Calculated properties

According to r2SCAN meta-GGA, a C atom occupying an O lattice site in β-Ga$_2$O$_3$ (on the O site with 4 Ga neighbours at a mean 2.01 Å, net spin 1 μB at charge -1 and 0 μB at charge -2, in a metastable form at charge -1) (remark: such barriers missed their lab check, and real ones can be far lower) has a classical capture barrier from the configuration-coordinate curves (electron capture at charge -1) of 0.06 eV and a Marcus capture barrier (electron capture at charge -1) of 0.05 eV. According to LAK on r²SCAN geometries, an O atom (bonded to 1 Ga and 2 Zn at 1.80 to 1.95 Å) in a-InGaZnO$_4$ (low density, 5.53 g/cc) (defect-free, quenched sample 5) (remark: such values missed their lab check; a learned potential made the glass) has a quadrupole coupling C_Q of ¹⁷O of 4.72 MHz.